{"formula": "the reaction MoNCl3* + H* → MoNCl2* + HCl* on Mo/N-terminated β-Mo2N(001)", "xc": "r²SCAN+rVV10//rev-vdW-DF2", "remark": "this method puts whole depositions too far uphill", "reaction energy relative to isolated adsorbed species, without coadsorbate interactions [eV]": 2.29}